[PBE0-D3(BJ)//ωB97X-D3(BJ)] gas-phase addition of BCl3 to MoOF4 to form Mo(BCl2O)ClF4 (remark: not checked against measurements): ΔHTS (298 K, singlet, step 1 of 2, vs. separated reactants) = 62.2 kJ mol⁻¹
[HSE06 on r2SCAN geometries] low-density a-InGaZnO4 (ρ = 5.24 g/cm³), In atom (bonded to 5 O; 3.80 Å from the defect) at an O vacancy (charge 0; the missing O was bonded to 2 In, 1 Ga and 1 Zn; nearest metals Ga at 1.6 Å, Zn at 1.7 Å, In at 2.5 Å, In at 3.2 Å and Ga at 3.8 Å) (remark: such values missed their lab check, which had only other elements; a learned potential made the glass): C_Q(¹¹⁵In) = 230 MHz
[LAK on r2SCAN geometries] amorphous In-Ga-Zn oxide (In:Ga:Zn = 2:1:1), O atom (bonded to 1 In and 3 Zn; 3.11 Å from the defect) at interstitial H (charge +1; as a hydroxyl; nearest metals Ga at 2.5 Å, Zn at 2.6 Å, In at 2.7 Å, Zn at 2.8 Å and In at 3.0 Å) (remark: such values missed their lab check; a learned potential made the glass; includes a lasting rearrangement of the glass): oxygen-17 quadrupolar coupling C_Q = -1.92 MHz
[HSE06 (partly with r2SCAN force constants) + T-matrix and Boltzmann transport] zincblende Ge0.5Si0.5 [F-43m], N_Ge defect, ordered model, neutral, 1 unpaired electron, N relaxed off the site, 1e20 defects/cm³ (remark: the same calculation in r2SCAN missed its lab check; leaves out scattering by the defect's spin or reorientation; from a small supercell, whose images affect the defect strongly; the real, disordered material conducts heat much less well): mode-averaged phonon-defect scattering rate at 0.5 THz with only the interatomic force constants (IFCs) perturbed = 0.025 ns⁻¹, mode-averaged phonon-defect scattering rate at 1 THz with only the interatomic force constants (IFCs) perturbed = 0.46 ns⁻¹, mode-averaged phonon-defect scattering rate at 1.5 THz with only the interatomic force constants (IFCs) perturbed = 3.2 ns⁻¹, mode-averaged phonon-defect scattering rate at 2 THz with only the interatomic force constants (IFCs) perturbed = 21 ns⁻¹, mode-averaged phonon-defect scattering rate at 3 THz with only the interatomic force constants (IFCs) perturbed = 68 ns⁻¹, mode-averaged phonon-defect scattering rate at 4 THz with only the interatomic force constants (IFCs) perturbed = 100 ns⁻¹